Computed values

Compound & Symmetry & Case & Method & Isotropic part of the nitrogen-14 hyperfine tensor [MHz] & Axial part b of the ¹⁴N hyperfine interaction (A∥ = a$_{iso}$ + 2b) [MHz] & net unpaired spin inside the atomic Voronoi polyhedron [electrons] & Integrated s spin density inside the atomic PAW sphere [electrons] & Integrated p spin density inside the atomic PAW sphere [electrons] \\
\hline
wurtzite AlN & P63mc & Be on Al's site next to a vacancy of N, charge -1, spin 1/2, about Cs symmetry, nucleus: N with 4 Al at 1.87 to 1.92 Å, 3.66 Å from the atom with the most spin, mean of 2 alike & HSE06 & 3.45 & 0.54 & 0.013 & 0.001 & 0.004 \\